Within ωB97M-V//ωB97X-D3(BJ), the gas-phase dissociation SiF3(NHtBu)⁺ → SiF3 + NHtBu⁺ (rearranged) (remark: not checked against measurements) is found to have a dissociation energy at 0 K of 0.64 eV.
Within ωB97M-V//ωB97X-D3(BJ), WO2(OH)⁺ → WO(OH)⁺ + O (gas phase) (remark: not checked against measurements) is found to have a dissociation energy at 0 K of 5.98 eV.
Within ωB97M-V//ωB97X-D3(BJ), the gas-phase dissociation SnMe3(SiMe3)⁺ → SnMe3⁺ + SiMe3 (remark: not checked against measurements) is found to have a dissociation energy at 0 K of 1.68 eV.
Within ωB97M-V//ωB97X-D3(BJ), the gas-phase reaction NiOBr⁻ → NiO + Br⁻ (remark: not checked against measurements) is found to have a dissociation energy at 0 K of 3.07 eV.